Calculations on a surface Ir atom (bonded to H and 9 Ir, and to P of the adsorbate; 0.2 Å above the adsorbate-free surface's top heavy atom) beside reacted PH3 (split into PH2 (on Ir) and H (on Ir)) on adsorbate-free Ir(111) (0.98 nm⁻² coverage) with PBEsol ΔSCF on r2SCAN+rVV10 geometries (remark: its lab check passed, but had no case like this; other products may be lower) yield an Ir 4f7/2 binding energy (referenced to the Fermi level, calibrated to one measured line) of 60.61 eV and a ΔEB(Ir 4f7/2) relative to the substrate line of -0.20 eV.